Crystal & Space group & Theory & Result \\
\hline
EuC2O2N2 & R3c & r2SCAN meta-GGA & ab-plane effective electron mass 10 m₀; c-axis electron effective mass 1.6 m₀ \\
Cu3In3Ta2S8 & C2 & r2SCAN meta-GGA & m_e*[010] 1.4 m₀; m_e* at 8° from the (100) plane normal 3.5 m₀; m_e* (8° from [001]) 8.1 m₀ \\
NH4TlCl4 & I4_1/a & r2SCAN+rVV10 & ab-plane effective electron mass 0.78 m₀; c-axis electron effective mass 0.88 m₀ \\
potassium hexahydroxoplumbate(IV) & R-3 & r2SCAN meta-GGA & ab-plane effective electron mass 0.54 m₀; c-axis electron effective mass 0.46 m₀ \\
C2H8AsNO6 & P21/c & r2SCAN+rVV10 & electron effective mass in a direction tilted 5 degrees from the a axis 0.67 m₀; m_e*[010] 0.88 m₀; effective electron mass at 5° to the ab-plane normal 1.3 m₀ \\
Y2CoAlO6 & P2_1/c & r2SCAN+U & m_e*[010] 2.8 m₀; m_e* at 13° from the (100) plane normal 4.3 m₀; m_e* (13° from [001]) 4.5 m₀ \\
Rb4ScPu3Se8 & R-3m & r2SCAN+rVV10 & ab-plane effective electron mass 7.1 m₀ \\
Rb2Zn3PtF12 & R-3m & r2SCAN meta-GGA & ab-plane effective electron mass 10 m₀; c-axis electron effective mass 9.8 m₀ \\
BaMoF5 & C2/c & r2SCAN+U & c-axis electron effective mass 0.44 m₀; m_e*[010] 4.1 m₀ \\
C6H4N6 & P2_1/c & r2SCAN+rVV10 & m_e*[010] 3.2 m₀; m_e* (7° from [001]) 5.5 m₀; m_e* at 7° from the (100) plane normal 30 m₀ \\
LaGaV2O8 & P-3m1 & r2SCAN meta-GGA & ab-plane effective electron mass 2.9 m₀; c-axis electron effective mass 33 m₀ \\
Ra2MnTaO6 & I4/mmm & r2SCAN+U & ab-plane effective electron mass 0.34 m₀ \\
CaMnP2O7 & P-1 & r2SCAN+U & electron effective mass m* along a direction tilted 23° from the reciprocal axis b* 0.49 m₀; electron effective mass in a direction tilted 14 degrees from the a axis 0.52 m₀; m_e* (28° from [001]) 0.57 m₀ \\
Ba5Sc6O14 & Cmc2_1 & r2SCAN meta-GGA & m_e*[010] 0.49 m₀; c-axis electron effective mass 0.56 m₀; a-axis electron effective mass 0.57 m₀ \\
KGd2CuSe4 & Cmcm & r2SCAN+rVV10 & a-axis electron effective mass 0.34 m₀; m_e*[010] 1.1 m₀; c-axis electron effective mass 3.8 m₀ \\
cesium sulfamate & P2_1/c & r2SCAN meta-GGA & m_e* (12° from [001]) 0.47 m₀; m_e* at 12° from the (100) plane normal 0.51 m₀; m_e*[010] 0.52 m₀ \\
Sr3GeO & Imma & r2SCAN+rVV10 & a-axis electron effective mass 0.21 m₀; m_e*[010] 0.21 m₀; c-axis electron effective mass 0.22 m₀ \\
RbK(OH)Cl & P2_1/m & r2SCAN meta-GGA & m_e* at 6° from the (100) plane normal 0.43 m₀; effective electron mass m*_e (⊥ to that direction) 0.47 m₀ \\
MgAl2GeN4 & I-42m & r2SCAN meta-GGA & ab-plane effective electron mass 0.29 m₀; c-axis electron effective mass 0.52 m₀ \\
Cs4Pb3F10 & I4/mmm & r2SCAN meta-GGA & ab-plane effective electron mass 0.47 m₀; c-axis electron effective mass 2.2 m₀ \\
BaAcTcN4 & P2_1/m & r2SCAN meta-GGA & m_e* (3° from [001]) 0.82 m₀; m_e*[010] 0.85 m₀; m_e* at 3° from the (100) plane normal 4.5 m₀ \\
GeVMoO6 & Pc & r2SCAN+U & m_e*[010] 2.1 m₀; electron effective mass in a direction tilted 4 degrees from the a axis 4.8 m₀; effective electron mass at 4° to the ab-plane normal 9.1 m₀ \\
K2RhTe3O12 & R-3m & r2SCAN meta-GGA & ab-plane effective electron mass 22 m₀; c-axis electron effective mass 4.4 m₀ \\
Cs3La(AsO4)2 & P-3m1 & r2SCAN meta-GGA & ab-plane effective electron mass 0.51 m₀; c-axis electron effective mass 0.46 m₀ \\
C7H8ClCuN3O2 & P-1 & r2SCAN+rVV10 & m_e*[010] 19 m₀ \\
C12H8AgN2O4 & P2_1/c & r2SCAN+rVV10 & c-axis electron effective mass 15 m₀; m_e*[010] 42 m₀ \\
Rb3AgS2 & Ibam & r2SCAN+rVV10 & a-axis electron effective mass 0.40 m₀; m_e*[010] 0.47 m₀; c-axis electron effective mass 0.52 m₀ \\
TlPbErCl6 & P-31c & r2SCAN+rVV10 & ab-plane effective electron mass 1.2 m₀; c-axis electron effective mass 3.1 m₀ \\
C13H10CrO5S & P-1 & r2SCAN+rVV10 & electron effective mass in a direction tilted 7 degrees from the a axis 4.5 m₀; electron effective mass along an axis tilted 11 degrees from [01−1] 21 m₀ \\
AuGe12Si16P3 & P1 & r2SCAN meta-GGA & m_e* along [011] 0.15 m₀; electron effective mass along an axis tilted 29 degrees from [11−1] 0.71 m₀; electron effective mass along an axis tilted 13 degrees from [1−11] 1.1 m₀ \\
RbCrMo2O8 & P-3 & r2SCAN+U & ab-plane effective electron mass 1.7 m₀; c-axis electron effective mass 11 m₀ \\
RbIrS2 & R3m & r2SCAN meta-GGA & ab-plane effective electron mass 0.39 m₀; c-axis electron effective mass 0.81 m₀ \\